| formula | system | functional | remark | result |
|---|---|---|---|---|
| amorphous In-Ga-Zn oxide (In:Ga:Zn = 1:2:1) | O atom (bonded to 1 In, 2 Ga and 1 Zn; 2.97 Å from the defect) at an O vacancy (charge +2; the missing O was bonded to 1 In, 1 Ga and 1 Zn; nearest metals Zn at 2.4 Å, Ga at 2.8 Å, In at 2.9 Å, Ga at 3.1 Å and Ga at 3.2 Å) | DFT (r2SCAN) | such values missed their lab check; a learned potential made the glass; the sign means little, as η is near 1 | ¹⁷O quadrupolar coupling constant C_Q -2.56 MHz; η_Q 0.96 |
| HF attack on the germanium model cluster GeH2(GeH3)-GeH3 with Ge–Ge bond rupture in aqueous solution | 4 extra explicit H2O, [etchant] = 1 M, direct route, no adduct | B3LYP-D4/C-PCM | this method missed its lab check; a structure keeps a stray imaginary mode; ωB97M-V's barriers for Ge and SiGe are far above those from measured etch rates | free energy rise between the two structures that determine the ωB97M-V barrier (25 °C) 161.8 kJ mol⁻¹ |